Calculated properties

| Crystal | Symmetry | Case | Theory | Remark | Result |
|---|---|---|---|---|---|
| (11-20) 180° domain wall in wurtzite SiC | - | armchair inversion domain wall, biaxial strain of -4% normal to the polar axis | HSE06 on r²SCAN+rVV10 geometries | not checked against measurements; small changes of the gap are unreliable | calculated band gap E_g (of a single domain, on the supercell's k-mesh) 2.59 eV; calculated band gap E_g (with the walls, on the supercell's k-mesh) 2.82 eV; upward shift of the valence band top from its single-domain position -0.07 eV; ΔE_c relative to a single domain 0.17 eV |
| neodymium aluminate | No. 167 | - | DD-PBE0 on r²SCAN+rVV10 geometries | functionals give different space groups; 4f levels left out | calculated band gap E_g 6.07 eV |
| (10-10) 180° domain wall in wurtzite ZnS | - | (10-10) inversion domain boundary, IDB* structure, ε_xx = ε_yy = +4% with z ∥ c | r²SCAN+rVV10 | not checked against measurements; small changes of the gap are unreliable | calculated band gap E_g (of a single domain, on the supercell's k-mesh) 2.47 eV; calculated band gap E_g (with the walls, on the supercell's k-mesh) 2.45 eV; upward shift of the valence band top from its single-domain position 0.02 eV; ΔE_c relative to a single domain 0.00 eV |
| Yb-doped polar orthorhombic HfO2 (Pca2₁) with Yb on 6.25% of cation sites and charge-compensating vacancies on 1.56% of O sites | - | stress-free, single Hf30Yb2O63 special quasirandom structure, collective polarization reversal through the Pbcm intermediate with oxygen crossing the cation planes | HSE06 on r²SCAN+rVV10 geometries | 4f levels left out | calculated band gap E_g (at the transition state) 4.70 eV |
| yttrium orthoaluminate perovskite | - | - | DD-PBE0 on r²SCAN+rVV10 geometries | - | calculated band gap E_g 8.03 eV |
| perovskite SrHfO3 supercell of 8 formula units with 1 Hf replaced by Y and another 1 by Nb | - | lowest-energy arrangement identified, zero stress, space group P-1 | DD-PBE0 on r²SCAN+rVV10 geometries | not checked against measurements | calculated band gap E_g 4.95 eV |
| tetragonal (P42/nmc) Hf0.5Zr0.5O2 | - | clamped to the polar phase's (111) plane at -3% biaxial strain, in its own lowest orientation, one quasi-random Hf16Zr16O64 cell | HSE06 on r²SCAN+rVV10 geometries | not checked against measurements; the tetragonal cell is distorted, and is tetragonal only on average | calculated band gap E_g 6.11 eV |
| antipolar orthorhombic Pbca Hf0.5Zr0.5O2 with a tin cation fraction of 37.5% | - | relaxed lattice parameters and positions (zero stress), one Sn12Hf10Zr10O64 SQS, no configurational averaging | GGA-PBEsol | not checked against measurements | calculated band gap E_g (counting any defect levels) 2.80 eV |
| monoclinic HfO2, space group P21/c, doped with neodymium (12.5% of cation sites) and containing 3.12% compensating oxygen vacancies | - | relaxed lattice parameters and positions (zero stress), one Hf28Nd4O62 SQS, no configurational averaging | HSE06 on r²SCAN+rVV10 geometries | not checked against measurements; 4f levels left out | calculated band gap E_g (counting any defect levels) 5.31 eV |
| barium-doped TiO2 anatase (2 Ba in place of titanium and 2 vacant oxygen sites in 8 formula units) | - | lowest-energy arrangement identified, zero stress, space group P-1 | GGA-PBEsol | not checked against measurements; the anatase cell is probably only metastable | calculated band gap E_g 2.60 eV |
| alpha-PbO2-type polymorph of TiO2 with 4 gallium and 4 antimony co-substituted for titanium in every 8 formula units | - | lowest-energy arrangement identified, zero stress, space group P2/c | HSE06 on r²SCAN+rVV10 geometries | not checked against measurements; the α-PbO2-type cell's phonons weren't tested | calculated band gap E_g 3.34 eV |
| Sr-doped polar orthorhombic Hf0.75Zr0.25O2 (Pca2₁) with Sr on 6.25% of cation sites and charge-compensating vacancies on 3.12% of O sites | - | relaxed lattice parameters and positions (zero stress), one Hf23Zr7Sr2O62 SQS, no configurational averaging | HSE | not checked against measurements | calculated band gap E_g (counting any defect levels) 5.13 eV |
| (Mg, Hf)-codoped w-AlN with Mg on 16.7% and Hf on 16.7% of cation sites | - | (0001) film, biaxial strain ε = -3%, one quasi-random cation arrangement in an Al32Mg8Hf8N48 cell | r²SCAN+rVV10 | the same calculation in HSE06 missed its lab check | calculated band gap E_g (counting any defect levels) 2.53 eV |
| wurtzite Zn0.67Mg0.33O with Ca on 4.17% of the cation sites | - | stress-free, one quasi-random Zn30Mg16Ca2O48 cell | HSE | this method missed its lab check | calculated band gap E_g (counting any defect levels) 3.38 eV |
| periodic (100) heterostructure of rutile-structured TiO2 and HfO2 | - | m = 1 and n = 3 cation layers, stress σ = 0, P2 | DD-PBE0 on r²SCAN+rVV10 geometries | not checked against measurements | calculated band gap E_g 4.79 eV |
| monoclinic (P21/c) Hf0.5Zr0.5O2 with Lu on 12.5% of the cation sites and compensating vacancies on 3.12% of the O sites | - | stress-free, one quasi-random Hf14Zr14Lu4O62 cell | HSE06 on r²SCAN+rVV10 geometries | not checked against measurements | calculated band gap E_g (counting any defect levels) 5.11 eV |